Simulation summary

Calculations on the initial uptake of (2,4-dimethylpentadienyl)(ethylcyclopentadienyl)ruthenium after the inhibitor butanal (100 Pa; a full layer wherever it stays) on bare Ru(0001) versus methylated amorphous SiO₂ (a model of SiOCH), with 2.8 Si-CH₃ and 1.4 OH per nm² (precursor pressure of 10 Pa) with transition-state theory on rev-vdW-DF2//r2SCAN+rVV10 (no better than guessing on published processes) (remark: this method missed its lab check on sticking probabilities; first steps on ideal surfaces, not a film's selectivity; one patch of a glass that a learned potential made; the slab may have a lower form; this approach missed its lab check on selectivity; uptake on Ru(0001) may be too high; uptake on SiOCH may be too low) yield a log10 of the uptake rate on Ru(0001) over that on SiOCH (250 °C) of -0.9 and a log10 of the uptake rate on Ru(0001) over that on SiOCH (350 °C) of -0.9.